Q: What does PET-OMat-S (machine-learned potential) give for PbZn6S7 in R3m (remark: without LO-TO splitting)?
A: The highest phonon wavenumber at q = 0 (without LO–TO splitting) is 329 cm-1.

Task: estimate the rev-vdW-DF2 result for B2NP in P-3m1 (remark: without LO-TO splitting).
Answer: highest phonon wavenumber at q = 0 (without LO–TO splitting) 729 cm-1